First-principles data

| formula | system | method | remark | reaction energy (each species adsorbed separately) [eV] |
|---|---|---|---|---|
| the reaction star-C4* → CCC* + C* on Ru/Si-terminated CsCl-type RuSi(110) | star-C4: three bare carbon atoms around a fourth | r2SCAN+rVV10//rev-vdW-DF2 | not checked against measurements | -0.39 |